Simulation summary

TPSS gives the N$_{C}$ defect in a sheet of carbon (C) (sublattice concentration 1/32) (remark: doubtful) a work function of 3.32 eV.
GGA-PBE gives the (001) B27 iron monoboride surface (7.9 Å slab) a work function of 4.72 eV. Experiment gives FeB (Pnma) a work function of 3.6 eV.
LDA predicts that the (100) Sr$_{2}$CuO$_{2}$Br$_{2}$ surface in I4/mmm (6.0 Å slab) has a work function of 4.45 eV.
GGA-PBE gives the (100) Ti$_{2}$SiGe$_{3}$ surface in C2 (8.7 Å slab) a work function of 4.21 eV.
PBE+D3(BJ) gives a two-dimensional crystal of hafnium(IV) telluride (HfTe$_{2}$) in P$\bar{3}$m1 (2 layers thick) a work function of 4.74 eV.
r2SCAN+rVV10 gives the (111) PdRu$_{3}$ surface in Pm$\bar{3}$m (4.4 Å slab) a work function of 5.25 eV.
GGA-PBEsol predicts that the V$_{Se}^{0}$ defect (next to 1 Sn and 2 Zr) in a sheet of ZrTiSnSe$_{6}$ (simulation box of 27 atoms) has a work function of 5.31 eV.
GGA-PBEsol gives the (10$\bar{1}$0) face of tungsten mononitride (WN) in P6$_{3}$mc (5.0 Å slab) a work function of 5.00 eV. Experiment gives WN (phase not stated) a work function of 5 eV (capacitor top electrode material).